Computed values

According to HSE06, a Sn-on-In substitution (SnIn) in zinc-blende InP (remark: shallow levels aren't counted) has an only stable charge of 1 e.
At the r²SCAN with HSE06 band edges level, an Al-site vacancy (VAl) in Al3 C3 Sc1 (P6$_{3}$/mmc, no. 194) (Wyckoff position 4f (1/3, 2/3, 0.63), most favorable growth conditions for the defect) shows a formation energy with Fermi level in mid gap of 3.48 eV.
At the r²SCAN level, the Ba1 C2 O4 (1 0 0) surface (P$\bar{1}$, no. 2) (Ba termination above 2 O, from the bulk band edges) shows an ionization potential of 5.70 eV.
At the r²SCAN with HSE06 band edges level, an interstitial Zn atom ($\mathrm{Zn_{i}}$) in beta-Si$_{3}$N$_{4}$ (P6$_{3}$/m, no. 176) (under the most favorable growth conditions for the defect) shows a formation energy with Fermi level at valence band top (charge +2) of -1.26 eV, a formation energy with Fermi level at valence band top (charge +1) of 1.19 eV, a formation energy with Fermi level at valence band top (charge 0) of 4.22 eV, a formation energy with Fermi level at valence band top (charge -1) of 9.89 eV, a formation energy with Fermi level at valence band top (charge -2) of 15.20 eV and a formation energy with Fermi level at valence band top (charge -3) of 21.34 eV.
At the HSE06 level, a Si–Sc defect pair (SiHf–ScHf) in Hf1 O4 Zr1 (Pc, no. 7) (modeled as an ordered alloy) (remark: the host may rearrange around Sc_Hf–Si_Hf(+1)) shows a binding energy (positive if they attract) (Sc_Hf(0) + Si_Hf(+1) → Sc_Hf–Si_Hf(+1)) of 0.13 eV.
When ZnS (phase not stated) is measured, the ionisation energy is 7.5 eV (photothreshold). At the HSE06 level, the 15R-ZnS (01$\bar{1}$2) surface (half a plane of S termination above Zn, S, Zn and S, from the bulk band edges) shows an ionization potential of 6.97 eV.
At the HSE06 level, the B3 Co1 La1 O7 (0 2 1) surface (Cmme, no. 67) (O termination above 2 Co, from the bulk band edges) shows an electron affinity of 2.14 eV.
According to r²SCAN with HSE06 band edges, interstitial H in La2SiO5 (C2/c) (in the growth that favours it most) has a formation energy with Fermi level at valence band top (charge +1) of -2.48 eV and a formation energy with Fermi level at valence band top (charge -1) of 5.55 eV.
At the r²SCAN with HSE06 band edges level, an interstitial H atom ($\mathrm{H_{i}}$) in double perovskite Ba$_{2}$ScSbO$_{6}$ (remark: further charges may be stable) shows a transition level above valence band (+1/-1) of 4.18 eV and a transition level below conduction band (+1/-1) of 1.16 eV.
At the r²SCAN level, the DyRh₃B₂ (0001) surface (P6/mmm, no. 191) (a half layer of Rh termination above DyB₂) shows a mean surface energy of 2.23 J/m² and a mean tensile surface stress averaged over directions of 0.7 N/m.
According to r²SCAN with HSE06 band edges, a N-on-O substitution (NO) in As1 O5 Sb1 (P2$_{1}$2$_{1}$2$_{1}$, no. 19) (4a site at (0.19, 0.02, 0.81)) (remark: further charges may be stable) has a unpaired electrons (charge 0) of 1 and a unpaired electrons (charge -1) of 0.00.
According to r²SCAN with HSE06 band edges, B on Si's site in orthorhombic Ca2Si (Pnma) has a unpaired electrons (charge 0) of 1 and a unpaired electrons (charge -1) of 0.00.
At the r²SCAN+rVV10 level, the (001) surface of Ba3Al2As4 (Pnma) (ending in Ba over As) shows a theoretical gap at face of 1.43 eV.
According to r²SCAN+rVV10, the (001) surface of C12H6Li2O4 (P21/c) (ending in H over O) has an outer atoms move out from slab middle (H) of 0.29 Å.
According to r²SCAN+rVV10, Nb2 P1 S10 Tl1 (Pc, no. 7) has a nearest neighbours (P–S) of 1.98 Å, a nearest neighbours (S–S) of 2.03 Å, a nearest neighbours (Nb–S) of 2.47 Å and a nearest neighbours (Tl–S) of 3.12 Å.
According to r²SCAN on a learned potential's paths, interstitial F diffusion in F2 Mg1 (I4$_{1}$/amd, no. 141) (ion charge: -1, path: the easiest) has a migration barrier of 0.10 eV.
According to r²SCAN with HSE06 band edges, a Mg-on-Sc substitution (MgSc) in calcite-type ScBO$_{3}$ (under the most favorable growth conditions for the defect) (remark: further charges may be stable) has a formation energy with Fermi level at valence band top (charge 0) of 1.60 eV and a formation energy with Fermi level at valence band top (charge -1) of 2.91 eV.
According to HSE06, the Ba3 S2 Te1 (10$\bar{1}$1) surface (P$\bar{3}$m1, no. 164) (half a plane of Ba termination above S, Ba and Te, from the bulk band edges) has an ionization potential of 4.10 eV.
According to HSE06, the monoclinic double perovskite Sr$_{2}$YNbO$_{6}$ (0 0 1) surface (O termination above 2 Sr, from the bulk band edges) has an electron affinity of 0.32 eV.
At the r²SCAN level, the (100) surface of La3SiN4F (Pnma) (ending in NF over 2 La) shows an empty surface states below conduction bottom of 0.17 eV and a tensile surface stress averaged over directions of -0.5 N/m.
At the r²SCAN with HSE06 band edges level, interstitial Al in 2H-CuAlO2 (P63/mmc) (in the growth that favours it most) shows a formation energy with Fermi level at valence band top (charge +3) of 4.33 eV, a formation energy with Fermi level at valence band top (charge +2) of 5.61 eV, a formation energy with Fermi level at valence band top (charge +1) of 7.36 eV, a formation energy with Fermi level at valence band top (charge 0) of 10.00 eV, a formation energy with Fermi level at valence band top (charge -1) of 13.09 eV and a formation energy with Fermi level at valence band top (charge -2) of 16.77 eV.
According to r²SCAN, a random solid solution of Zr$_{x}$Po$_{1-x}$O$_{2}$ (x = 0.486) (Fm$\bar{3}$m, no. 225) (remark: The cell didn't keep the structure that is given, since its atoms moved up to 0.9 Å from their sites, so its values are those of a distorted form) has a formation energy of -2.31 eV/atom.
At the HSE06 level, a N–H defect pair ($\mathrm{N_{i}}$–$\mathrm{H_{i}}$) in wurtzite AlN (P6$_{3}$mc, no. 186) (remark: H_i–N_i(-4) may not be converged) shows a metastable transition level above valence band (-3/-4) of 4.53 eV and a metastable transition level below conduction band (-3/-4) of 1.06 eV.
According to r²SCAN+rVV10, the Ga4 Mg1 Mn1 Se8 (1 0 2) surface (P$\bar{4}$, no. 81) (Se termination above MnGa$_{2}$Se$_{3}$, from the bulk band edges) has an ionization potential of 6.29 eV.